Compound, Theory, Remark, Result
amorphous (ZnO)0.802(In2O3)0.12(Ga2O3)0.078, r2SCAN+rVV10, a learned potential made the glass, density d 5.79 g/cm3
amorphous 33.3Bi2O3·66.7ZrO2, r2SCAN+rVV10, a learned potential made the glass; the cells have voids, optical dielectric constant 5.08; static relative permittivity 27.6
amorphous Si5Te77Se18, r2SCAN+rVV10, a learned potential made the glass, volumetric mass density 5.394 g/cm3; elastic modulus (E) 18.048 GPa; average coordination number 2.293; bond length averaged over all bonds 2.716 Å; formation energy per atom 0.056 eV per atom
amorphous As22Te37.4Se40.6, r2SCAN+D3, a learned potential made the glass, theoretical band gap excluding tail states 1.228 eV